Formula & Symmetry & Method & Remark & Result \\
\hline
NaLiSc2Te4 & I-4 & HSE06 hybrid DFT & - & calculated smallest direct gap 2.996 eV \\
BaMgAg & P4/nmm & HSE06 hybrid DFT & doubtful: the average over energy may be far from the value at the Fermi level itself, and can even change the other way & density of electronic states g(E) within roughly 0.2 eV on either side of the Fermi level 0.763 states/eV per atom \\